## monoclinic Ca<sub>3</sub>SeO<sub>6</sub> (P2<sub>1</sub>/c, No. 14)
DFT-r2SCAN results
electron effective mass m<sub>e</sub>* along the b direction: 0.90 mₑ
electron effective mass m<sub>e</sub>* at 3° from the (001) normal: 0.95 mₑ
m<sub>e</sub>* (3° from [100]): 1.5 mₑ